First-principles data

compound & symmetry & case & method & remark & result \\
\hline
SrFe2OS2 & Pmmn & - & PBEsol+DMFT & not the ground state & largest local d moment surviving at long times in the paramagnet 3.257 μ_B; largest instantaneous d-shell magnetic moment 3.357 μ_B \\
AgRuScY(110) surface & P4mm & t_film = 9.3 Å & HSE06 & doubtful: it includes the strain energy of another functional's geometry & surface energy σ 1.41 J/m2 \\